| Crystal | Functional | Height of Zr above the clean surface's top atoms [Å] | Displacement of Zr from the lattice site [Å] | Distance from Zr to the nearest Rh [Å] | Bader charge of Zr [e] | Largest displacement of a host atom [Å] |
|---|---|---|---|---|---|---|
| Rh(100) with one top-layer Rh atom replaced by Zr | rev-vdW-DF2 | 0.27 | 0.27 | 2.74 | 1.48 | 0.04 |